* K2Li4SbAs (Pmm2, #25), +2.25% biaxial strain parallel to (001): MACE-MPA-0 (machine-learned potential) energy relative to the unstrained cell 4.211 meV/atom, mean in-plane stress, positive in tension 1.146 GPa
* ordered Sn0.4375Ge0.4375Si0.125 (P3m1, #156), -2% biaxial strain parallel to (10-10): SOGGA energy relative to the unstrained cell 8.720 meV/atom, mean in-plane stress, positive in tension -2.495 GPa
* GaAl4N2P3 (I-4m2), -0.5% uniaxial strain along [001]: TM energy relative to the unstrained cell 0.096 meV/atom, uniaxial stress, positive in tension -0.338 GPa
* KNaTl2Cl8 (I-4, #82), -3% axial strain in the [100] direction: MACE-MPA-0 (machine-learned potential) energy relative to the unstrained cell 1.160 meV/atom, uniaxial stress, positive in tension -0.378 GPa
* triiron boride (I-42m, #121), -3% biaxial strain parallel to (001): PET-OMat-S (machine-learned potential) energy relative to the unstrained cell 18.59 meV/atom, mean in-plane stress, positive in tension -10.76 GPa
* B2 PdAl (Pm-3m), -1% uniaxial strain along [111]: MACE-MPA-0 (machine-learned potential) energy relative to the unstrained cell 0.923 meV/atom, uniaxial stress, positive in tension -2.090 GPa
* Co4Al3Ge (Pmmm, #47), -1% axial strain in the [001] direction: GGA-PBEsol energy relative to the unstrained cell 1.043 meV/atom, uniaxial stress, positive in tension -2.674 GPa
* ruthenium tetroxide (C2/c, #15), +1% biaxial strain parallel to (001): r2SCAN+rVV10 energy relative to the unstrained cell 0.011 meV/atom, mean in-plane stress, positive in tension 0.412 GPa
* B2S2O9 (C2, #5), +0.5% biaxial strain parallel to (001): SevenNet-0+D3(BJ) (machine-learned potential) energy relative to the unstrained cell 0.248 meV/atom, mean in-plane stress, positive in tension 0.724 GPa
* CrInTe4 (P2/m, #10), under uniaxial strain of -4.5% in the [010] direction, other dimensions fixed: SevenNet-l3i5 (machine-learned potential) energy relative to the unstrained cell 10.88 meV/atom, uniaxial stress, positive in tension -2.061 GPa
* Zn2Hg2SSe3 (P3m1, #156), +2.4% biaxial strain parallel to (0001), zero out-of-plane strain: LDA energy relative to the unstrained cell 12.81 meV/atom, mean in-plane stress, positive in tension 3.456 GPa
* Pd2Au8InSn (P-1), -2.25% biaxial strain in the (001) plane, other dimensions held: GGA-PBEsol (remark: doubtful) energy relative to the unstrained cell 19.52 meV/atom